Computed values

crystal; theory; ΔE_RPA (PbFCl-type phase − this phase) [meV/atom]
half-Heusler ScPdBi; the RPA on a second structure type (on r2SCAN's orbitals); 125